Ga1 N1 Y3 (Pm-3m), (100)-oriented surface, top layer YGa, then Y2N and, on the other side, top layer Y2N, then YGa by r2SCAN meta-GGA => average surface formation energy 1.14 J/m², directionally averaged mean tensile surface stress f 1.6 N/m
Al2O3 (Pbcn), Dy on Al's site by r2SCAN with HSE06 band edges => emission linewidth at 300 K for electron capture by the +1 charge state 0.86 eV
hexagonal cadmium telluride, (21-30)-oriented surface, top layer CdTe, then CdTe, from the bulk band edges by r2SCAN+rVV10 => conduction band minimum below the vacuum level 4.27 eV; vs lab value: CdTe (zinc blende, F-43m): electron affinity 4.28 eV (300 K)
Ca2Ti7O16 (R-3), (2-1-13) surface, ending in 5 O over 3 O, from the bulk band edges by r2SCAN meta-GGA => ionization potential 7.08 eV
Ga2Te2Se (Cc), (110) surface, ending in half a plane of Ga over Te by r2SCAN+rVV10 => average surface formation energy 0.51 J/m², directionally averaged mean tensile surface stress f 0.1 N/m
tin(II) metaphosphate (SnP2O6) (P21/c), (110)-oriented surface, top layer O, then O, P, 3 O, PO, SnO, PO and P by r2SCAN+rVV10 => bulk CBM minus lowest unoccupied surface-state energy 0.61 eV, isotropic part of the surface stress tensor (positive for tension) 0.3 N/m
Ba1 Ca1 Mg1 P1 Sb1 (Cmc21), O dopant on a P site (O_P) by HSE06 hybrid DFT => charge-state transition level (+/0) referenced to the VBM 0.97 eV, charge-state transition level (+/0) under the CBM 0.33 eV
ordered Ga0.5Al0.5N (Pmc21), (110)-oriented surface, top layer GaAlN2, then GaAlN2 by r2SCAN meta-GGA => surface energy γ 2.14 J/m²